Computed values

Within derived from r2SCAN and from the RPA on formation and cohesion (on r2SCAN's orbitals), La3PdIn in #221 is found to have an absolute difference between the RPA and DFT formation energies of 0.206 eV atom⁻¹.
Hf4Ni3As8 in #115 was studied in DFT (r2SCAN), where its D_calc equals 9.86 g cm⁻³, its energy relative to the most stable decomposition products equals 36 meV/atom, its cohesive energy Ec equals 4.88 eV atom⁻¹ and its density of states at the Fermi energy equals 0.26 per eV per atom.
Ge2Te3 in #162 was studied in vdW-DF-cx, where its V/N equals 28.6 Å3/atom.
FePd10B3 in #225 was studied in DFT (r2SCAN), where its calculated band gap equals 0.00 eV.